Calculations on an O vacancy (charge +1; the missing O was bonded to 3 In and 1 Zn; nearest metals In at 2.1 Å, In at 2.3 Å, In at 2.4 Å, Zn at 2.4 Å and Zn at 3.0 Å) in amorphous InGaZnO₄ (a-InGaZnO₄) with HSE06 hybrid DFT (remark: not checked against measurements; a learned potential made the glass; it may ionize in a larger cell) yield an energy of charge state q minus the mean energy of states q−1 and q+1 (q is never stable when positive) of 0.18 eV. Calculations on the vapor-phase ligand metathesis of Co(CH₂CHCH₂)(CO)₃ with SiH₂Cl₂ giving CoCl(CO)₃ and SiH₂ClCH₂CHCH₂ with ωB97X-D3(BJ) yield a r(Co–Cl) for the bond formed in the first product of 2.15 Å, a MBO of the newly formed Co–Cl bond in product 1 of 0.94, a first product's Hirshfeld charge on cobalt of 0.06 e, a length of the newly formed Si–C bond in the second product of 1.87 Å, a MBO(Si–C) for the new bond in the second product of 1.05 and a Hirshfeld charge on Si in the second product of 0.34 e. Calculations on disorder due to antisite defects in orthorhombic titanium disilicide [Fddd] (long-range order parameter 0.74, where 1 is ordered and 0 random) with GGA-PBEsol yield a density of states at the Fermi level of 0.46 states/(eV atom) and a per-atom energy increase over the pristine crystal of 0.205 eV per atom. With CCSD(T)//PBE0-D3(BJ), we obtain for the gas-phase reaction SeH(NCO) → Se + HNCO (remark: not checked against measurements; the products need a change of spin) a HTS − H_reactants at 298 K, single step of 175.7 kJ mol⁻¹. Measurements on Rb (Im-3m) find a = 5.585 Å (bcc, 0 K). With r2SCAN meta-GGA, we obtain for cubic elemental rubidium [Im-3m] a cell length a of 5.746 Å. With PBEsol ΔSCF on r2SCAN+rVV10 geometries, we obtain for an O atom (bonded to O, and to Rh of the surface) of intact adsorbed O2 on bare Rh(111) (coverage 1.01 per nm²) (remark: not checked against measurements) an oxygen 1s core-electron binding energy shift (ΔCEBE) from O bonded to 2 H in gaseous H₂O, after addition of the work function of the surface without adsorbate of -3.91 eV. Calculations on the gas-phase reaction HfCl3(OSiH3) → HfCl3 + OSiH3 with a collision-limit estimate on r2SCAN-D4//PBE0-D3(BJ) (remark: not checked against measurements) yield a log10 of an upper bound on the high-pressure rate constant in s⁻¹ at 200 °C of -43.4, a log10 of an upper bound on the high-pressure rate constant in s⁻¹ at 300 °C of -32.6 and a log10 of an upper bound on the high-pressure rate constant in s⁻¹ at 400 °C of -25.0. Calculations on a Ta_Al center in corundum (aluminum(III) oxide) (charge +2) with HSE06 hybrid DFT yield a Ta self-force constant along the softest principal axis of 36.1 eV/Å², a Ta self-force constant in the principal direction of intermediate stiffness of 42.6 eV/Å² and an on-site force constant of Ta along the stiffest direction of 42.6 eV/Å². With rev-vdW-DF2//r2SCAN+rVV10, we obtain for 3-hexyne adsorbed on NH₂/NH₃-terminated AlN(0001), with NH₂ on 3/4 and NH₃ on 1/4 of the topmost Al atoms (1.00 nm² cell) (remark: not checked against measurements; the polar slab has an unscreened field) a molecular adsorption energy (negative if bound) of -0.47 eV. With r2SCAN ΔSCF on r2SCAN+rVV10 geometries, we obtain for an N atom (bonded to 2 C and Hf; one of 2 alike) of intact adsorbed Hf(NMe2)4 on fluorinated monoclinic HfO2(-111), with 18.3 F per nm² (coverage 0.76 per nm²) (remark: its lab check passed, but had no case like this; the surface is metastable, as it has a lower form; a bond of the surface opens) a BE(N 1s) relative to E_vac of the surface prior to adsorption (single-line experimental calibration) of 404.75 eV. Calculations on BF₃/Mo(111) with optB88-vdW//rev-vdW-DF2 (remark: the same calculation in rev-vdW-DF2 missed its lab check on binding energies) yield a ΔG of adsorption at 200 °C and a pressure of 10 Pa, harmonic adsorbate model of -0.05 eV, a ΔG of adsorption at 300 °C and a pressure of 10 Pa, harmonic adsorbate model of 0.19 eV and a ΔG of adsorption at 400 °C and a pressure of 10 Pa, harmonic adsorbate model of 0.43 eV. Calculations on wurtzite AlN alloyed with Mg and Hf at 16.7% and 16.7% of the cation sites, respectively ((0001) film at +1% biaxial strain, one quasi-random Al32Mg8Hf8N48 cell) with r2SCAN+rVV10 (remark: not checked against measurements) yield a static dielectric constant perpendicular to c at fixed strain of 9.03 and a static relative permittivity εr along c at constant strain of 12.59. With harmonic transition-state theory on r2SCAN+rVV10//rev-vdW-DF2, we obtain for CH₃C(O)CHCHCHCH* → CH₂C(O)CHCHCHCH* + H* on Ir(211) (remark: the same calculation in rev-vdW-DF2 missed its lab check on barriers) a log10(k1/s⁻¹), forward step, T = 200 °C of 10.2, a log10(k1/s⁻¹), forward step, T = 300 °C of 10.6, a log10(k1/s⁻¹), forward step, T = 400 °C of 10.9 and a base-10 logarithm of the per-site reverse rate constant in s⁻¹ at 300 °C and unit coverages of 2.9. Calculations on the reaction O-H* + SiH2(NHtBu)2 → O-SiH(NHtBu)2* + H2 (first ligand exchange) on (101)-oriented alpha-cristobalite SiO₂ with a silanol number of 4.9 OH/nm2 (all single silanols) (1.63 nm² cell) with RPBE//r2SCAN+rVV10 (remark: r2SCAN+rVV10 missed its lab check on barriers) yield a reaction barrier with respect to the adsorbed initial state of 1.57 eV, an energy of the activated complex with the isolated reactants taken as zero of 1.68 eV, a ΔE‡_rev (adsorbed products → TS) of 2.51 eV and an overall barrier height including desorption, max(Ej − Ei) over all states i and later states j of 1.68 eV. With PBEsol ΔSCF on r2SCAN geometries, we obtain for a nearest-neighbor Al_Si–Oᵢ pair in elemental silicon (charge -1, atom: Si with 3 Si at 2.30 to 2.34 Å, 1 Al at 2.40 Å and 1 O at 2.95 Å, 2.4 Å from the defect) (remark: such values missed their lab check; one k-point can split like atoms by about 0.3 eV; the frozen core may make Si's shifts 10 to 20% too large) an EB(Si 2p) − EB(Si 2p, perfect crystal) of -0.96 eV. With r2SCAN meta-GGA, we obtain for hcp Ru Σ7 (21-30)[0001] symmetrical tilt grain boundary with Co impurity (one solute atom per 0.61 nm²) (remark: only its sign was checked against measurements; the host has moments that may be an artifact) a Rice-Wang change in cleavage work per impurity atom (negative when embrittling), impurity at its minimum-energy site on either cleaved surface of -0.40 eV and a ΔW_sep per unit area with the solute on its preferred fracture surface, at the most stable site of -0.11 J/m^2.